Calculated properties

Formula	Symmetry	Functional	Near-Fermi-level density of states (DOS, window half-width ≈ 0.2 eV) [states/eV per atom]
Sn2Si3C3	Pm, #6	MS-B86bl	0.183